{"compound": "Ba4YMn3O12", "space_group": "R-3m", "method": "r2SCAN+U", "average Bader volume of Ba [Å3]": 22.6, "average Bader volume of Y [Å3]": 11.6, "average Bader volume of Mn [Å3]": 6.5, "average Bader volume of O [Å3]": 13.0}
{"compound": "Ti4NbFe5", "space_group": "P4/mmm", "method": "DFT-r2SCAN", "average Bader volume of Ti [Å3]": 9.6, "average Bader volume of Nb [Å3]": 14.1, "average Bader volume of Fe [Å3]": 15.7}
{"compound": "Ca4AsI5", "space_group": "No. 12", "method": "r2SCAN+rVV10", "average Bader volume of Ca [Å3]": 14.6, "average Bader volume of As [Å3]": 43.3, "average Bader volume of I [Å3]": 50.7}
{"compound": "C18H20CuN6O14", "space_group": "No. 2", "method": "r2SCAN+rVV10", "average Bader volume of Cu [Å3]": 10.0, "average Bader volume of C [Å3]": 8.8, "average Bader volume of O [Å3]": 15.3, "average Bader volume of N [Å3]": 7.9, "average Bader volume of H [Å3]": 5.0}
{"compound": "RhNiTlCl6", "space_group": "No. 149", "method": "r2SCAN+U+rVV10", "average Bader volume of Tl [Å3]": 33.0, "average Bader volume of Ni [Å3]": 10.1, "average Bader volume of Rh [Å3]": 13.2, "average Bader volume of Cl [Å3]": 27.3}
{"compound": "Ag2AcPbF8", "space_group": "No. 2", "method": "DFT-r2SCAN", "average Bader volume of Ag [Å3]": 18.0, "average Bader volume of Pb [Å3]": 20.7, "average Bader volume of Ac [Å3]": 21.3, "average Bader volume of F [Å3]": 14.7}
{"compound": "La3PtSi3", "space_group": "Imm2", "method": "DFT-r2SCAN", "average Bader volume of La [Å3]": 24.1, "average Bader volume of Pt [Å3]": 26.7, "average Bader volume of Si [Å3]": 24.2}
{"compound": "Sr2FeTaO6", "space_group": "P21/c", "method": "r2SCAN+U", "average Bader volume of Sr [Å3]": 15.8, "average Bader volume of Fe [Å3]": 7.4, "average Bader volume of Ta [Å3]": 8.8, "average Bader volume of O [Å3]": 12.9}
{"compound": "PtMg2Ca8", "space_group": "No. 12", "method": "DFT-r2SCAN", "average Bader volume of Ca [Å3]": 20.8, "average Bader volume of Mg [Å3]": 72.3, "average Bader volume of Pt [Å3]": 64.3}
{"compound": "GaIr2Ca2Ge3", "space_group": "No. 8", "method": "DFT-r2SCAN", "average Bader volume of Ca [Å3]": 13.3, "average Bader volume of Ir [Å3]": 23.9, "average Bader volume of Ga [Å3]": 18.0, "average Bader volume of Ge [Å3]": 19.7}
{"compound": "W4Nb4Ta3", "space_group": "No. 12", "method": "DFT-r2SCAN", "average Bader volume of Ta [Å3]": 16.6, "average Bader volume of Nb [Å3]": 15.4, "average Bader volume of W [Å3]": 19.2}
{"compound": "Sc4Y5", "space_group": "No. 193", "method": "DFT-r2SCAN", "average Bader volume of Y [Å3]": 26.3, "average Bader volume of Sc [Å3]": 32.7}
{"compound": "Cu2BiLaO2S2", "space_group": "No. 99", "method": "DFT-r2SCAN", "average Bader volume of La [Å3]": 18.6, "average Bader volume of Bi [Å3]": 18.9, "average Bader volume of Cu [Å3]": 12.5, "average Bader volume of O [Å3]": 12.5, "average Bader volume of S [Å3]": 22.3}
{"compound": "Ni4W", "space_group": "No. 87", "method": "DFT-r2SCAN", "average Bader volume of W [Å3]": 13.3, "average Bader volume of Ni [Å3]": 10.9}
{"compound": "C34H30O8", "space_group": "P-1", "method": "r2SCAN+rVV10", "average Bader volume of C [Å3]": 9.7, "average Bader volume of H [Å3]": 6.7, "average Bader volume of O [Å3]": 16.3}
{"compound": "LaMgAuGa", "space_group": "F-43m", "method": "DFT-r2SCAN", "average Bader volume of La [Å3]": 21.7, "average Bader volume of Mg [Å3]": 7.6, "average Bader volume of Au [Å3]": 32.9, "average Bader volume of Ga [Å3]": 28.9}
{"compound": "Zr2HfN", "space_group": "No. 71", "method": "DFT-r2SCAN", "average Bader volume of Hf [Å3]": 22.3, "average Bader volume of Zr [Å3]": 18.9, "average Bader volume of N [Å3]": 12.4}
{"compound": "Y3La4CaSe8", "space_group": "No. 166", "method": "r2SCAN+rVV10", "average Bader volume of Ca [Å3]": 13.3, "average Bader volume of La [Å3]": 23.7, "average Bader volume of Y [Å3]": 16.1, "average Bader volume of Se [Å3]": 32.4}
{"compound": "C12H11N3O3", "space_group": "No. 2", "method": "r2SCAN+rVV10", "average Bader volume of C [Å3]": 9.1, "average Bader volume of H [Å3]": 6.3, "average Bader volume of O [Å3]": 16.1, "average Bader volume of N [Å3]": 15.5}
{"compound": "ZnRhHfSc", "space_group": "No. 99", "method": "DFT-r2SCAN", "average Bader volume of Sc [Å3]": 11.3, "average Bader volume of Hf [Å3]": 14.5, "average Bader volume of Rh [Å3]": 23.7, "average Bader volume of Zn [Å3]": 20.7}
{"compound": "AuSrBaSi3", "space_group": "No. 69", "method": "DFT-r2SCAN", "average Bader volume of Ba [Å3]": 26.4, "average Bader volume of Sr [Å3]": 20.2, "average Bader volume of Au [Å3]": 30.7, "average Bader volume of Si [Å3]": 24.2}
{"compound": "NpScLi2O6", "space_group": "No. 146", "method": "DFT-r2SCAN", "average Bader volume of Li [Å3]": 3.1, "average Bader volume of Sc [Å3]": 8.4, "average Bader volume of Np [Å3]": 13.0, "average Bader volume of O [Å3]": 14.2}
{"compound": "Bi2Pd5", "space_group": "No. 66", "method": "DFT-r2SCAN", "average Bader volume of Pd [Å3]": 17.0, "average Bader volume of Bi [Å3]": 20.9}
{"compound": "SnPbAt4", "space_group": "No. 10", "method": "r2SCAN+rVV10", "average Bader volume of Pb [Å3]": 28.0, "average Bader volume of Sn [Å3]": 26.7, "average Bader volume of At [Å3]": 51.7}
{"compound": "ZnY6Te3S2", "space_group": "No. 12", "method": "r2SCAN+rVV10", "average Bader volume of Y [Å3]": 16.6, "average Bader volume of Zn [Å3]": 33.2, "average Bader volume of Te [Å3]": 39.0, "average Bader volume of S [Å3]": 28.7}
{"compound": "Hf4CuAg", "space_group": "P4/mmm", "method": "DFT-r2SCAN", "average Bader volume of Hf [Å3]": 18.1, "average Bader volume of Cu [Å3]": 19.0, "average Bader volume of Ag [Å3]": 23.0}
{"compound": "La3YNi2", "space_group": "C2/m", "method": "DFT-r2SCAN", "average Bader volume of La [Å3]": 32.4, "average Bader volume of Y [Å3]": 23.9, "average Bader volume of Ni [Å3]": 22.9}
{"compound": "Pb2AgK", "space_group": "No. 63", "method": "DFT-r2SCAN", "average Bader volume of K [Å3]": 22.0, "average Bader volume of Ag [Å3]": 25.8, "average Bader volume of Pb [Å3]": 36.8}
{"compound": "Cu6SrSb4", "space_group": "No. 174", "method": "DFT-r2SCAN", "average Bader volume of Sr [Å3]": 18.6, "average Bader volume of Cu [Å3]": 14.4, "average Bader volume of Sb [Å3]": 25.6}
{"compound": "Zr2PuK3Te6", "space_group": "No. 12", "method": "r2SCAN+rVV10", "average Bader volume of K [Å3]": 22.0, "average Bader volume of Pu [Å3]": 23.4, "average Bader volume of Zr [Å3]": 16.5, "average Bader volume of Te [Å3]": 45.6}
{"compound": "Pt14RhNb", "space_group": "No. 123", "method": "DFT-r2SCAN", "average Bader volume of Nb [Å3]": 11.2, "average Bader volume of Rh [Å3]": 13.3, "average Bader volume of Pt [Å3]": 15.7}
{"compound": "CuNi2Ba2", "space_group": "No. 71", "method": "DFT-r2SCAN", "average Bader volume of Ba [Å3]": 27.4, "average Bader volume of Ni [Å3]": 21.1, "average Bader volume of Cu [Å3]": 20.7}